Calculated properties

orthorhombic Pb2SbNbO6 (Amm2, no. 38) (biaxial ε∥ = +2.4%, (001) plane) was studied in HSE06@PBE, where its calculated band gap equals 2.8 eV. Ba2WTeO8 (I-4) was studied in HSE06@PBE, where its calculated band gap equals 5.0 eV. triclinic In2Al2As2SbP (P1, no. 1) (67% unlike-species pairs, P1 ordering) was studied in PBEsol, where its calculated band gap equals 0.5 eV. tetragonal Cd2HgS3 (I-4m2, no. 119) (+2% (001) biaxial strain, out-of-plane dimension fixed) was studied in LDA (VWN), where its calculated band gap equals 0.2 eV. rhombohedral IrCo3GeSi3 (R3, no. 146) (external pressure of 5 GPa) was studied in PBEsol, where its calculated band gap equals 0.0 eV. Within LDA, trigonal SiGe (P3m1, no. 156) (+1% [1-100] uniaxial strain, lateral dimensions fixed) is found to have a calculated band gap of 0.2 eV. In the lab, Si0.5Ge0.5 (alloy, amorphous) shows an optical gap of 1.43 eV (film, hydrogenated a-Si,Ge:H, about 50 at.% Ge, magnetron sputtered, Tauc plot). Within HSE06@PBE, RuTl3 (P42/mnm) is found to have a calculated band gap of 0.4 eV. Within B3LYP, monoclinic Al3Ta3N8 (Pm, no. 6) is found to have a calculated band gap of 3.5 eV. orthorhombic Ta2O5 (Pbam, no. 55) (-3% (001) biaxial strain, out-of-plane dimension fixed) was studied in PBE0, where its calculated band gap equals 5.2 eV. In experiments on unstrained Ta2O5 (phase not stated), the band gap is 3.9 eV. monoclinic Sn2GeSi3N8 (Pm, no. 6) (+2.4% [001] uniaxial strain, lateral dimensions fixed) was studied in HSE06@PBE, where its calculated band gap equals 3.1 eV. trigonal CaMg2Sb2 (P-3m1, no. 164) was studied in PBE0@PBE, where its calculated band gap equals 2.0 eV. trigonal InGaAl4N6 (P3m1, no. 156) (external pressure of 5 GPa) was studied in PBE0@PBE, where its calculated band gap equals 3.4 eV.